Calculated properties

According to r²SCAN-D4/SMD//B3LYP-D4, the aqueous cleavage of the Al-O bond of Al(OH)2(H2O)-OAl(OH)2(H2O) (a cluster model of Al2O3) by water (3 further explicit waters, in pure water, hydrolysis) (remark: this method missed its lab check; includes the metal's uptake of water; the metal may hold too few waters; forms with a further bridge, which can be much lower, were left out) has a reactant-complex free energy at 25 °C, referenced to the free reactants of -20.5 kJ/mol, a ΔG‡ (Al–O cleavage, 25 °C, vs. separated reactants) of 12.1 kJ/mol and a ΔG of the product complex vs. separated reactants (25 °C) of -10.6 kJ/mol.
At the r²SCAN-D4/SMD//B3LYP-D4 level, Si–F bond cleavage in SiF3-F by H3PO4 in aqueous solution (3 additional explicit H₂O, etchant at 1 mol L⁻¹, associative reaction path) (remark: this method missed its lab check) shows a reactant-complex free energy at 25 °C, referenced to the free reactants of 26.2 kJ/mol, a ΔG‡(TS1) vs. separated reactants (Si–O formation + H transfer, 25 °C) of 32.8 kJ/mol, a relative Gibbs energy of intermediate 1 (adduct, 25 °C, separated reactants = 0) of -16.1 kJ/mol, a Gibbs free energy of TS2 (Si–O bond formation) relative to the separated reactants at 25 °C of 1.6 kJ/mol, a Gibbs free energy change from the separated reactants to the second intermediate, an adduct, at 25 °C of -21.7 kJ/mol and a G_rel of the 3rd TS (Si–F bond scission with H transfer, T = 25 °C, zero at isolated reactants) of 33.6 kJ/mol.
At the LC-ωPBE-D3(BJ)/SMD//B3LYP-D4 level, HF-mediated hydrolytic cleavage of the Si–Si bond of the silicon model cluster SiH(SiH3)2-SiH3 in water (extra explicit H2O: 3, etchant: 1 mol/L, pathway: direct, no adduct) (remark: this method missed its lab check) shows a reactant-complex free energy at 25 °C, referenced to the free reactants of 28.6 kJ/mol, a transition-state free energy relative to infinitely separated reactants at 25 °C (Si–O bond forms as Si–Si bond breaks, with 5 H transfers) of 162.9 kJ/mol and a ΔG of the product complex vs. separated reactants (25 °C) of -13.8 kJ/mol.
According to LC-ωPBE-D3(BJ)/SMD//B3LYP-D4, neutral Si–Ge bond hydrolysis in Si(OH)3–GeH3 (SiGe cluster model) in water (microsolvated by 3 additional waters, in pure water, associative channel) (remark: this method missed its lab check) has a reactant-complex free energy at 25 °C, referenced to the free reactants of 18.4 kJ/mol, a relative Gibbs energy of intermediate 1 (adduct, 25 °C, separated reactants = 0) of 59.2 kJ/mol, a Gibbs free energy of TS2 (Si–Ge bond cleavage with H transfer) relative to the separated reactants at 25 °C of 94.4 kJ/mol, a Gibbs free energy of the second intermediate (bond cleaved, new group on the central atom) relative to the separated reactants at 25 °C of 70.8 kJ/mol and a ΔG of the product complex vs. separated reactants (25 °C) of -75.3 kJ/mol.
At the ωB97M-V/C-PCM//B3LYP-D4 level, the Si–N bond-breaking reaction between H2F3⁻ and a cluster mimicking silicon nitride (Si(NH2)3-NH2) under aqueous conditions (3 additional explicit H₂O, etchant at 1 mol L⁻¹, associative reaction path) (remark: this method missed its lab check) shows a reactant-complex free energy at 25 °C, referenced to the free reactants of 7.1 kJ/mol, a Gibbs free energy of the first transition state (Si-F bond formation) relative to the separated reactants at 25 °C of 31.8 kJ/mol, a G_rel of the intermediate (adduct, 25 °C, separated reactants as reference) of -30.7 kJ/mol, a Gibbs free energy of TS2 (Si–N bond cleavage with H transfer) relative to the separated reactants at 25 °C of -9.7 kJ/mol and a ΔG of the product complex vs. separated reactants (25 °C) of -67.2 kJ/mol.
At the LC-ωPBE-D3(BJ)/SMD//B3LYP-D4 level, the aqueous cleavage of the Si-O bond of Si(OH)2F-OSiH3 (a cluster model of SiO2) by HF (no further explicit waters, etchant at 1 mol/L, associative path) (remark: this method missed its lab check) shows a reactant-complex free energy at 25 °C, referenced to the free reactants of 11.0 kJ/mol, a ΔG‡(TS1) vs. separated reactants (Si–F formation + H transfer, 25 °C) of 92.7 kJ/mol, a relative Gibbs energy of intermediate 1 (adduct, 25 °C, separated reactants = 0) of 6.7 kJ/mol, a relative free energy of the second transition structure (H transfer) at 25 °C, with the sum of the isolated reactants set to zero of 93.8 kJ/mol, a Gibbs free energy change from the separated reactants to the second intermediate, an adduct, at 25 °C of 25.6 kJ/mol and a ΔG of the product complex vs. separated reactants (25 °C) of 1.9 kJ/mol.
According to ωB97M-V/SMD//B3LYP-D4, Si–O bond cleavage in Si(OH)3-OSiH3 (a cluster model of SiO2) by H3PO4 together with H3O⁺ in aqueous solution (associative reaction path, 1 M etchant as a preformed complex, 3 added explicit waters) (remark: this method missed its lab check) has a reactant-complex free energy at 25 °C, referenced to the free reactants of 12.3 kJ/mol, a G(TS1) − ΣG(isolated reactants) at 25 °C (Si–O bond formation and 2 H transfers) of 60.3 kJ/mol, a relative Gibbs energy of intermediate 1 (adduct, 25 °C, separated reactants = 0) of 46.9 kJ/mol, a relative free energy of the second transition structure (H transfer) at 25 °C, with the sum of the isolated reactants set to zero of 67.2 kJ/mol, a Gibbs free energy change from the separated reactants to the second intermediate, an adduct, at 25 °C of 59.8 kJ/mol and a G_rel of the 3rd TS (Si–O bond scission with H transfer, T = 25 °C, zero at isolated reactants) of 63.3 kJ/mol.
At the ωB97M-V/SMD//B3LYP-D4 level, the aqueous Si-Si cleavage reaction between H3PO4 and the SiH(SiH3)(OH)-SiH3 cluster model of silicon (extra explicit H2O: 3, etchant: 1 mol/L, pathway: direct, no adduct) (remark: this method missed its lab check) shows a reactant-complex free energy at 25 °C, referenced to the free reactants of 26.8 kJ/mol, a transition-state free energy relative to infinitely separated reactants at 25 °C (Si–O bond forms as Si–Si bond breaks, with 2 H transfers) of 107.6 kJ/mol and a ΔG of the product complex vs. separated reactants (25 °C) of -74.2 kJ/mol.
At the r²SCAN-D4/SMD//B3LYP-D4 level, Si–O bond cleavage in Si(OH)3-OSi(OH)3 (a cluster model of SiO2) by aqueous F⁻ in the presence of NH4⁺ (associative reaction path, 1 M etchant as a preformed complex, 3 added explicit waters) (remark: this method missed its lab check) shows a reactant-complex free energy at 25 °C, referenced to the free reactants of -10.9 kJ/mol, a Gibbs free energy of the first transition state (Si-F bond formation) relative to the separated reactants at 25 °C of 22.6 kJ/mol, a G_rel of the intermediate (adduct, 25 °C, separated reactants as reference) of 6.4 kJ/mol, a relative free energy of TS2 at 25 °C (Si-O cleavage, separated reactants taken as zero) of 42.1 kJ/mol and a ΔG of the product complex vs. separated reactants (25 °C) of 7.6 kJ/mol.
At the ωB97M-V/C-PCM//B3LYP-D4 level, Sn–O bond cleavage in Sn(OH)3-OSn(OH)3 (a cluster model of SnO2) by HF together with H3O⁺ in aqueous solution (3 additional explicit water molecules, 1 M preassociated etchant, incoming ligand binds to the metal first) (remark: this method missed its lab check; includes the metal's uptake of water; the metal may hold too few waters; forms with a further bridge, which can be much lower, were left out) shows a reactant-complex free energy at 25 °C, referenced to the free reactants of -98.1 kJ/mol, a Gibbs free energy of the first transition state (Sn-F bond formation) relative to the separated reactants at 25 °C of -71.8 kJ/mol, a relative Gibbs energy ΔG of the intermediate (bond uncleaved, incoming non-water group bound to the metal, 25 °C, separated reactants as zero) of -154.1 kJ/mol, a relative free energy of TS2 at 25 °C (Sn-O cleavage, separated reactants taken as zero) of -108.0 kJ/mol and a ΔG of the product complex vs. separated reactants (25 °C) of -114.5 kJ/mol.
At the ωB97M-V/C-PCM//B3LYP-D4 level, the aqueous cleavage of the Si-N bond of Si(OH)-NH at a corner of the cage Si4(NH)6, whose other corners bear H (a cluster model of silicon nitride) by HF (3 further explicit waters, etchant at 1 mol/L, associative path) (remark: this method missed its lab check) shows a reactant-complex free energy at 25 °C, referenced to the free reactants of 3.0 kJ/mol, a Gibbs free energy of the first transition state (Si-F bond formation) relative to the separated reactants at 25 °C of 23.0 kJ/mol, a G_rel of the intermediate (adduct, 25 °C, separated reactants as reference) of -27.9 kJ/mol, a relative free energy of TS2 at 25 °C (Si-N cleavage, separated reactants taken as zero) of -32.7 kJ/mol and a ΔG of the product complex vs. separated reactants (25 °C) of -109.3 kJ/mol.
At the r²SCAN-D4/SMD//B3LYP-D4 level, Si-O scission by HF(aq) in Si(OH)3-OAl(OH)2(H2O) (Al silicate cluster) (3 additional explicit H₂O, etchant at 1 mol L⁻¹, associative reaction path) (remark: this method missed its lab check; includes the metal's uptake of water; the metal may hold too few waters; forms with a further bridge, which can be much lower, were left out) shows a reactant-complex free energy at 25 °C, referenced to the free reactants of -26.2 kJ/mol, a G(TS1) − ΣG(isolated reactants) at 25 °C (Si–F bond formation and 2 H transfers) of 26.9 kJ/mol, a relative Gibbs energy of intermediate 1 (adduct, 25 °C, separated reactants = 0) of 21.5 kJ/mol, a Gibbs free energy change from the separated reactants to the second intermediate, an adduct, at 25 °C of 4.1 kJ/mol, a G_rel of the 3rd TS (H transfer, T = 25 °C, zero at separated reactants) of 11.9 kJ/mol and a G_rel of the 3rd intermediate (adduct, T = 25 °C, zero at isolated reactants) of 12.3 kJ/mol.
According to r²SCAN-D4/SMD//B3LYP-D4, Si-N bond breaking in silicon nitride (modeled by the cluster Si(NHSiH3)3-NH2) by an aqueous F⁻/NH4⁺ etchant (associative reaction path, 1 M etchant as a preformed complex, 3 added explicit waters) (remark: this method missed its lab check) has a reactant-complex free energy at 25 °C, referenced to the free reactants of 23.2 kJ/mol, a Gibbs free energy of the first transition state (Si-F bond formation) relative to the separated reactants at 25 °C of 45.6 kJ/mol, a G_rel of the intermediate (adduct, 25 °C, separated reactants as reference) of -15.3 kJ/mol, a relative free energy of TS2 at 25 °C (Si-N cleavage, separated reactants taken as zero) of 7.5 kJ/mol and a ΔG of the product complex vs. separated reactants (25 °C) of -25.7 kJ/mol.
At the DLPNO-CCSD(T)/CBS//B3LYP-D4 plus ωB97M-V/SMD solvation level, Si–O bond cleavage in Si(OH)3-OSi(OH)3 (a cluster model of SiO2) by HF together with H3O⁺ in aqueous solution (associative reaction path, 1 M etchant as a preformed complex, 3 added explicit waters) (remark: this method missed its lab check) shows a reactant-complex free energy at 25 °C, referenced to the free reactants of 18.8 kJ/mol, a G(TS1) − ΣG(isolated reactants) at 25 °C (Si–F bond formation and 2 H transfers) of 66.4 kJ/mol, a relative Gibbs energy of intermediate 1 (adduct, 25 °C, separated reactants = 0) of 15.4 kJ/mol, a G_rel of the 2nd TS (2 H transfers, T = 25 °C, zero at isolated reactants) of 49.0 kJ/mol, a Gibbs free energy change from the separated reactants to the second intermediate, an adduct, at 25 °C of 35.3 kJ/mol and a G_rel of the 3rd TS (H transfer, T = 25 °C, zero at separated reactants) of 41.9 kJ/mol.
According to ωB97M-V/C-PCM//B3LYP-D4, the aqueous cleavage of the Si-O bond of Si(CH3)(OH)2-OSiH3 (a cluster model of a low-k organosilicate) by water (helped by F⁻) (3 additional explicit H₂O, etchant at 1 mol L⁻¹, associative reaction path) (remark: this method missed its lab check) has a reactant-complex free energy at 25 °C, referenced to the free reactants of 7.9 kJ/mol, a Gibbs free energy of the first transition state (Si-O bond formation) relative to the separated reactants at 25 °C of 70.5 kJ/mol, a G_rel of the intermediate (adduct, 25 °C, separated reactants as reference) of 63.8 kJ/mol, a Gibbs free energy of TS2 (Si–O bond cleavage with H transfer) relative to the separated reactants at 25 °C of 93.0 kJ/mol and a ΔG of the product complex vs. separated reactants (25 °C) of 17.0 kJ/mol.
At the r²SCAN-D4/SMD//B3LYP-D4 level, the aqueous oxidation of the Si-Si bond of Si(SiH3)(OH)F-SiH3 (a cluster model of silicon) by HO2⁻ (3 further explicit waters, etchant at 1 mol/L, multistep oxidation) (remark: this method missed its lab check) shows a reactant-complex free energy at 25 °C, referenced to the free reactants of -28.5 kJ/mol, a G(TS1) − ΣG(isolated reactants) at 25 °C (Si–O bond formation and 2 H transfers) of 8.3 kJ/mol, a G_rel of the intermediate (adduct, 25 °C, separated reactants as reference) of -34.0 kJ/mol, a ΔG(TS2) vs. separated reactants (Si–O forming, Si–Si and O–O breaking, 25 °C) of -38.4 kJ/mol and a ΔG of the product complex vs. separated reactants (25 °C) of -559.4 kJ/mol.
At the PBE0-D3(BJ)/SMD//B3LYP-D4 level, the aqueous cleavage of the Si-O bond of SiH-O at a corner of the cage Si4O6, whose other corners bear H (a cluster model of hydrogen silsesquioxane) by HF with H3O⁺ (3 further explicit waters, etchant at 1 mol/L, its parts already together, associative path) (remark: this method missed its lab check) shows a reactant-complex free energy at 25 °C, referenced to the free reactants of 31.5 kJ/mol, a ΔG‡(TS1) vs. separated reactants (Si–F formation + H transfer, 25 °C) of 45.4 kJ/mol, a G_rel of the intermediate (adduct, 25 °C, separated reactants as reference) of 42.2 kJ/mol and a ΔG of the product complex vs. separated reactants (25 °C) of -54.9 kJ/mol.
At the PBE0-D3(BJ)/SMD//B3LYP-D4 level, the aqueous cleavage of the Si-H bond of Si(OSiH3)(SiH3)(OH)-H (a cluster model of silicon with oxygen) by HF2⁻ (3 additional explicit H₂O, etchant at 1 mol L⁻¹, associative reaction path) (remark: this method missed its lab check) shows a reactant-complex free energy at 25 °C, referenced to the free reactants of 17.3 kJ/mol, a Gibbs free energy of the first transition state (Si-F bond formation) relative to the separated reactants at 25 °C of 48.7 kJ/mol, a G_rel of the intermediate (adduct, 25 °C, separated reactants as reference) of 30.2 kJ/mol, a G(TS2) − G(separated reactants) for the Si–H bond-breaking and H-transfer step at 25 °C of 41.6 kJ/mol and a ΔG of the product complex vs. separated reactants (25 °C) of -72.9 kJ/mol.
According to PBE0-D3(BJ)/SMD//B3LYP-D4, the aqueous cleavage of the Si-C bond of SiF3-CH(SiH3)2 (a cluster model of SiC or SiCO) by OH⁻ (3 further explicit waters, etchant at 1 mol/L, associative path) (remark: this method missed its lab check) has a reactant-complex free energy at 25 °C, referenced to the free reactants of 33.7 kJ/mol, a relative Gibbs energy of intermediate 1 (adduct, 25 °C, separated reactants = 0) of -54.8 kJ/mol, a Gibbs energy of the second transition state relative to the separated reactants (Si-C breaks, 25 °C) of 66.5 kJ/mol, a Gibbs free energy of the second intermediate (bond cleaved, new group on the central atom) relative to the separated reactants at 25 °C of 39.3 kJ/mol and a ΔG of the product complex vs. separated reactants (25 °C) of -129.9 kJ/mol.
At the ωB97M-V/SMD//B3LYP-D4 level, Si–N bond cleavage by HF together with H3O⁺ in the silicon nitride cluster model Si(NH2)2F-NH2 in aqueous solution (associative reaction path, 1 M etchant as a preformed complex, 3 added explicit waters) (remark: this method missed its lab check) shows a reactant-complex free energy at 25 °C, referenced to the free reactants of -18.6 kJ/mol, a G(TS1) − ΣG(isolated reactants) at 25 °C (Si–F bond formation and 3 H transfers) of -10.3 kJ/mol, a relative Gibbs energy of intermediate 1 (adduct, 25 °C, separated reactants = 0) of -111.6 kJ/mol, a Gibbs free energy change from the separated reactants to the second intermediate, an adduct, at 25 °C of -110.4 kJ/mol, a Gibbs free energy of TS2 (Si–O bond formation) relative to the separated reactants at 25 °C of -84.2 kJ/mol and a G_rel of the 3rd intermediate (adduct, T = 25 °C, zero at isolated reactants) of -113.7 kJ/mol.
At the ωB97M-V/SMD//B3LYP-D4 level, the splitting of the germanium–hydrogen bond of GeH2(SiH3)–H (a cluster mimicking SiGe) by solvent water (+3 explicit H2O, pure H2O, direct, no adduct) (remark: this method missed its lab check) shows a reactant-complex free energy at 25 °C, referenced to the free reactants of 22.2 kJ/mol, a G(TS) − ΣG(isolated reactants) at 25 °C for Ge–O formation and Ge–H scission with transfer of 4 H of 188.9 kJ/mol and a ΔG of the product complex vs. separated reactants (25 °C) of 23.9 kJ/mol.
At the PBE0-D3(BJ)/SMD//B3LYP-D4 level, the aqueous cleavage of the Si-O bond of SiF2-O in the ring SiF2O(SiH2O)2 (a cluster model of strained SiO2) by OH⁻ (3 further explicit waters, etchant at 1 mol/L, associative path) (remark: this method missed its lab check) shows a reactant-complex free energy at 25 °C, referenced to the free reactants of 32.6 kJ/mol, a ΔG‡(TS1) vs. separated reactants (Si–O formation + H transfer, 25 °C) of 32.7 kJ/mol, a G_rel of the intermediate (adduct, 25 °C, separated reactants as reference) of -49.1 kJ/mol, a relative free energy of TS2 at 25 °C (Si-O cleavage, separated reactants taken as zero) of -14.7 kJ/mol and a ΔG of the product complex vs. separated reactants (25 °C) of -64.4 kJ/mol.
At the LC-ωPBE-D3(BJ)/SMD//B3LYP-D4 level, neutral In–P bond hydrolysis in In(OH)2(H2O)–PH2 (InP cluster model) in water (neat H₂O, hydrolytic route, 2 added explicit H₂O) (remark: this method missed its lab check; includes the metal's uptake of water; the metal may hold too few waters) shows a reactant-complex free energy at 25 °C, referenced to the free reactants of -0.4 kJ/mol, a G_rel of the first TS (H transfer) at 25 °C, referenced to the free reactants of 78.0 kJ/mol, a Gibbs free energy of the intermediate (bond intact, no new ligand other than water on the metal) relative to the separated reactants at 25 °C of 27.0 kJ/mol, a relative free energy of TS2 at 25 °C (In-P cleavage, separated reactants taken as zero) of 41.8 kJ/mol and a ΔG of the product complex vs. separated reactants (25 °C) of 39.2 kJ/mol.
According to ωB97M-V/C-PCM//B3LYP-D4, the aqueous cleavage of the Si-Si bond of SiH2-SiH2 in the ring SiH2(SiH2)4 (a cluster model of amorphous silicon) by F⁻ (3 additional explicit H₂O, etchant at 1 mol L⁻¹, associative reaction path) (remark: this method missed its lab check) has a reactant-complex free energy at 25 °C, referenced to the free reactants of 21.4 kJ/mol, a Gibbs free energy of the first transition state (Si-F bond formation) relative to the separated reactants at 25 °C of 51.8 kJ/mol, a relative Gibbs energy of intermediate 1 (adduct, 25 °C, separated reactants = 0) of 47.2 kJ/mol, a Gibbs free energy of the second intermediate (bond cleaved, new group on the central atom) relative to the separated reactants at 25 °C of 62.1 kJ/mol, a G(Int3) − G(separated reactants) at 25 °C (Int3: bond cleaved, new group on the centre) of 57.4 kJ/mol and a ΔG(TS4) vs. separated reactants (H transfer, 25 °C) of 76.7 kJ/mol.